Calculated properties

| compound | symmetry | case | theory | remark | result |
|---|---|---|---|---|---|
| surface reaction Al(CH2CHCH2)I2_ads → AlI2_ads + CH2CHCH2_ads on Ni2Al3(10-11), Al termination | - | - | rev-vdW-DF2 | this method puts whole depositions too far uphill | surface reaction energy ΔE, each adsorbate in its own cell -0.06 eV |
| single Hf atom adsorbed at the B step edge (triangular microfacet) of Ru(0001) | - | - | transition-state theory on PBEsol | the same calculation in r2SCAN+rVV10 missed its lab check on barriers; the search for paths was incomplete; a saddle lies slightly off the traced path; the prefactor is assumed, and may be tenfold off | exchange rate per path for step descent at 25 °C 0.54 s⁻¹; exchange rate per path for step descent at 100 °C 180 s⁻¹; exchange rate per path for step descent at 250 °C 130000 s⁻¹; exchange rate per path for step descent at 400 °C 5.1e+06 s⁻¹ |
| gas-phase dissociative attachment Nb(vinyl)Cl4 + e⁻ → C2H3⁻ + NbCl4 | - | - | CCSD(T)//ωB97X-D3(BJ) | not checked against measurements; some of this molecule's thresholds have a large triples correction | thermodynamic threshold energy at 0 K 1.40 eV |
| reaction H2* → 2 H* on Al-terminated γ-TiAl(110) precovered with 13.9 N per nm² | - | supercell area of 1.37 nm² | harmonic transition-state theory on rev-vdW-DF2 | this method missed its lab check on clean surfaces' barriers; the layer has a lower arrangement that the search missed; the surface itself rearranges; counts from the reactant's rearranged layer; the top may be too high, as its layer is in a higher form than the reactant's; may include a further rebuilding of the surface; a lower path may have been missed | log₁₀ of the reaction probability per gas-surface collision at 300 °C, without blocking by the layer -4.7 |
| P21/c HfO2 co-doped with 6.25% Al on the cation sublattice and 3.12% H on the anion sublattice | - | relaxed lattice parameters and positions (zero stress), one Hf30Al2O62H2 SQS, no configurational averaging | HSE06 | not checked against measurements | ε∞ (mean) 4.22 |
| amorphous SiO2 with a free OH coverage of 1.4 per nm² | - | ligand transfer O* + BF3 → O-BF2* + F*, which hands F to a top Si atom (originally bonded to 4 O), 1.45 nm² supercell | RPBE//r2SCAN+rVV10 | not checked against measurements; one patch of a glass that a learned potential made; the site is in a strained three-membered ring; the surface is metastable, as it has a lower form | ΔE‡ relative to the adsorbed state 0.29 eV; TS energy relative to separated reactants 0.48 eV; Eb,rev 1.54 eV; max_(i<j) (Ej − Ei) along the reaction path 0.48 eV |
| nickel-containing Σ = 5 (001) twist boundary in face-centred cubic Rh | - | on Rh sites, solute coverage 1.38 atoms/nm² | PBEsol + Landauer transport | the same calculation in r2SCAN missed its lab check on pure metals' clean boundaries; what a magnetic solute adds depends strongly on the functional; the functionals differ on the solute's moment; may not be converged; its magnetic state is unsure | spin-up specific resistance 0.875 fΩ m²; AR_↓ 0.875 fΩ m² |
| reaction Si3H8* → SiH3SiHSiH3* + H* on Si-terminated tetragonal MoSi2(112) precovered with 3.6 (Cp) per nm² | - | supercell area of 1.65 nm² | r2SCAN+rVV10//rev-vdW-DF2 | the same calculation in rev-vdW-DF2 missed its lab check on clean surfaces' barriers; the barrier may be too high, as the path starts above the reactants' lowest state; the layer rearranges into a higher form than its reference, and a lower one may exist; the search may have missed a lower arrangement of the layer | forward barrier Ea,fwd, referenced to the adsorbed reactant 1.32 eV; energy of the activated complex relative to the reactant in the gas phase 0.90 eV |
| hydrogenated a-SiC containing 42 atom % H (Si40C44H60 supercell) | - | one Xe atom, at one cell's bottleneck, in a ring of 9 Si and 9 C atoms, centred 1.31 Å from the nearest atom of the undisturbed glass, closest contact Xe to H 2.27 Å | transition-state theory on r2SCAN+rVV10 | not checked against measurements; the glass is a bond-switching model; uncertain by an order of magnitude or more; a real film may be far more permeable | log10 P at 25 °C for that cell (dilute-gas permeability P in mol/(m·s·Pa)) -77.0; log10 P at 200 °C for that cell (dilute-gas permeability P in mol/(m·s·Pa)) -53.9; log10 P at 400 °C for that cell (dilute-gas permeability P in mol/(m·s·Pa)) -42.2 |
| InGaZnO4 (indium gallium zinc oxide) | P2/m, no. 10 | defect pair of a substitutional lithium impurity at the zinc site and a substitutional tin impurity at the gallium site, cation-ordered cell, M = 1 μB at charge +1, M = 0 μB at charge 0 | HSE06 | from an extrapolated curve; such values missed their lab check | ΔE_rel at q = +1, initial geometry q = 0 0.91 eV; HR factor, q = +1, starting at the q = 0 geometry 28 |
| amorphous InGaZnO_x (In/Ga/Zn molar ratio 1/3/2) | - | O atom (bonded to 2 Ga and 1 Zn; 3.81 Å from the defect) at interstitial H (charge -1; as a hydroxyl; nearest metals Zn at 2.6 Å, Zn at 2.7 Å, Ga at 2.7 Å, In at 2.8 Å and Ga at 2.9 Å) | r2SCAN | such values missed their lab check; a learned potential made the glass; metals trap two of the electrons, and in HSE06 such forms are almost never as stable as charge +1; the sign means little, as η is near 1 | C_Q(¹⁷O) 5.28 MHz; electric field gradient asymmetry parameter 0.97 |
| dissociation of adsorbed H2O2 into 2 adsorbed OH on Mo(110) at an O precoverage of 10.7 nm⁻² | - | supercell area of 1.12 nm² | RPBE//rev-vdW-DF2 | the layer has a lower arrangement that the search missed; no saddle, as the path falls straight to the products | maximum of the proposed path's energy profile (separately adsorbed products set to zero) 4.80 eV |